First-principles data

[LDA] Fe6NO (R-3, rhombohedral): net spin moment = 1.97 μ_B/atom
[GGA-PBEsol] NaCrS2 (P-3m1, trigonal), with the lattice vectors of NaRhS2: net spin moment = 0.75 μ_B/atom
[r²SCAN] CrGa3 (I4/mmm, tetragonal) (remark: not the ground state): net spin moment = 0.65 μ_B/atom
[rev-vdW-DF2] CrAsS4, nanosheet: net spin moment = 0.32 μ_B/atom
[r²SCAN] RePd5Ge (P4/mmm, tetragonal), with the lattice vectors of RePd5Si: net spin moment = 0.45 μ_B/atom
[TM] VPt2Se6 (P-3m1): net spin moment = 0.14 μ_B/atom
[r²SCAN] Ti2Cu3 (Cmcm, orthorhombic), applied [001]–[100] shear of +3%: net spin moment = 0.29 μ_B/atom
[optPBE-vdW] CuP2MoSe6 (C2/c, monoclinic): net spin moment = 0.30 μ_B/atom
[vdW-DF] Ni2Pd8Ga (C2/m, monoclinic): net spin moment = 0.25 μ_B/atom
[PBEsol+SOC] MgVO3 (R-3, rhombohedral), ↑↓↑↓ spin stacking of (10-10) planes: net spin moment = 0.00 μ_B/atom
[r²SCAN] MgV5O12 (C2, monoclinic), -1% uniaxial strain parallel to [100]: net spin moment = 0.17 μ_B/atom
[WC] NiAu (R-3m, rhombohedral): net spin moment = 0.21 μ_B/atom
[LDA] FeGe2 (C2/m, monoclinic): net spin moment = 0.13 μ_B/atom
[LDA] PuSi3 (Pm-3m, cubic) (remark: not the ground state): net spin moment = 1.01 μ_B/atom
[GGA-PBEsol] Ba5Mn5O13 (P4/m, tetragonal): net spin moment = 0.83 μ_B/atom
[vdW-DF2] MnFeCo3Ni3 (Cmmm, orthorhombic): net spin moment = 1.49 μ_B/atom
[AK13] C8H5NiS5 (P21), at 1.5 GPa: net spin moment = 0.05 μ_B/atom
[BLYP] MnCr2GeSe6 (R3, rhombohedral): net spin moment = 0.91 μ_B/atom
[TM] Co4NiAg3 (R-3m): net spin moment = 0.94 μ_B/atom
[r²SCAN] Mn4ZrFe5 (P4/mmm, tetragonal), pressure: 6 GPa: net spin moment = 1.54 μ_B/atom
[r²SCAN] Ti4CrN4 (I4/m): net spin moment = 0.14 μ_B/atom
[HSE12s] MnNi5 (P-62m, hexagonal), ε_biax = -1.5% in the (0001) plane: net spin moment = 1.60 μ_B/atom
[GGA-PBEsol] Rb2MoOCl5 (I4mm, tetragonal): net spin moment = 0.11 μ_B/atom
[r²SCAN] V2Mn4GeSi (P4/mmm), P4/mmm order with 67% unlike pairs (remark: doubtful): net spin moment = 0.25 μ_B/atom